Simulation summary

Formula  Space group  Case  Method  Remark  Result
TaSnSe$_2$ (tantalum tin selenide)  P-6m2, No. 187  (11-20) slab, 10.2 Å slab  rVV10  doubtful  density of states within about 0.2 eV of the Fermi energy 0.431 states/eV per atom
Sc2Se  Pnma  (100) surface, 10.8 Å film  LDA  -  density of states within about 0.2 eV of the Fermi energy 1.095 states/eV per atom
PdNb2S4Se2  C2/m  sheet, 1 layer  LDA  -  density of states within about 0.2 eV of the Fermi energy 0.177 states/eV per atom
NbNiSi (niobium nickel silicide)  P4/nmm, No. 129  (100) slab, 7.1 Å slab  LDA  -  density of states within about 0.2 eV of the Fermi energy 0.963 states/eV per atom
BaAg2BiAs  P4/nmm  (100) surface, 9.4 Å film  TM  -  density of states within about 0.2 eV of the Fermi energy 0.379 states/eV per atom
intermetallic SrZnGa  Imm2, No. 44  -  HSE06  -  density of states within about 0.2 eV of the Fermi energy 0.343 states/eV per atom
KPtF6  R-3m  -  SOGGA  -  density of states within about 0.2 eV of the Fermi energy 1.316 states/eV per atom
intermetallic TiRu$_2$Pt$_2$Al$_3$(110)  P4mm, No. 99  8.7 Å slab  r2SCAN  -  density of states within about 0.2 eV of the Fermi energy 0.488 states/eV per atom
intermetallic CaLaRh$_4$In$_2$(11-20)  P-6m2, No. 187  11.3 Å slab  PBEsol  -  density of states within about 0.2 eV of the Fermi energy 0.734 states/eV per atom
Ni$_2$H (nickel hydride)  P-3m1, No. 164  (10-10) slab, 10.9 Å slab  r2SCAN  -  density of states within about 0.2 eV of the Fermi energy 0.798 states/eV per atom; spin polarisation near the Fermi level -57.96 %; maximum atom-resolved spin moment 0.730 Bohr magnetons
intermetallic La$_2$Pd$_6$Al  R-3m, No. 166  -  r2SCAN  -  density of states within about 0.2 eV of the Fermi energy 0.320 states/eV per atom
ordered In$_{0.8}$Ga$_{0.2}$Te$_{0.6}$Se$_{0.4}$(11-20)  R-3m, No. 166  8.4 Å slab  r2SCAN+SOC  -  density of states within about 0.2 eV of the Fermi energy 0.262 states/eV per atom